1. low-density a-InGaZnO<sub>4</sub> model with ρ = 5.53 g·cm⁻³, In atom (bonded to 5 O; 2.46 Å from the defect) at an O vacancy (charge +2; the missing O was bonded to 1 In, 1 Ga and 2 Zn; nearest metals Ga at 2.4 Å, In at 2.5 Å, Zn at 2.5 Å, Zn at 2.8 Å and Ga at 3.2 Å): r²SCAN (remark: such values missed their lab check, which had only other elements; a learned potential made the glass) C_Q (e²qQ/h) of ¹¹⁵In -382 MHz, η (EFG) 0.67